crystal & space group & system & theory & remark & result \\
\hline
CsCl-type VRu & - & - & PBEsol+DMFT & - & largest long-lived d-shell local moment in the paramagnetic state 0.438 μ_B; max. instantaneous d moment 1.890 μ_B \\
Heusler MnCo$_{2}$Sn & - & platinum substitutional on cobalt, 1-in-16 replacement & r²SCAN & - & substitution energy -1.0 eV \\
NbAs2 & C2/m & Mn substituting for Nb, 1 in 16 & HSE & doubtful: the moment doesn't fit the electron count, so bands are partly filled on this k-mesh & calculated energy of the lowest unoccupied state relative to the highest occupied state 0.000 eV; total magnetic moment per cell 2.5 μ_B; largest local spin magnetic moment μ$_{spin}$ 3.867 μ_B \\
SbP$_{3}$S$_{6}$ & Pmc2$_{1}$, no. 26 & - & HSEsol & - & calculated bandgap 1.0 eV \\
AgAuAl & Fmm2, no. 42 & - & MACE-MPA-0 (machine-learned potential) & - & V/N 17 Å³ per atom \\
Sc$_{5}$Si$_{2}$Te$_{2}$ & Cmce, no. 64 & (110) facet, 12.9 Å thick film & r2SCAN+SOC & - & work function Φ 3.8 eV \\
MgAg$_{2}$Cu & Fm$\bar{3}$m, no. 225 & (110) facet, 4.4 Å thick film & HSE & doubtful & electronic density of states near the Fermi level (within about 0.2 eV) 0.340 states/eV per atom \\
V$_{3}$PN & Cmcm, no. 63 & (110) facet, 5.9 Å thick film & HISS & - & work function Φ 3.9 eV \\
Nb$_{3}$In & P4/mmm, no. 123 & tin substitutional on indium, 1-in-8 replacement & HSE & - & electronic density of states near the Fermi level (within about 0.4 eV) 0.477 states/eV per atom \\
Ni$_{5}$Cu$_{3}$In$_{4}$ & P3m1, no. 156 & gold substitutional on copper (next to 5 In and 9 Ni), 1-in-9 replacement & GGA-PBEsol & - & substitution energy 0.1 eV \\
PoBiBr & P3m1, no. 156 & ultrathin sheet, 2 layers thick & r2SCAN+D3(BJ) & doubtful & ionisation energy 4.4 eV \\
PtNiCu2 & I-4m2 & - & PET-OMat-S (machine-learned potential) & - & isotropic shear modulus μ (Hill approximation) 62.20 GPa; E$_{Hill}$ 167.4 GPa; C11 230.1 GPa; C12 153.2 GPa; C13 158.3 GPa; C33 228.5 GPa \\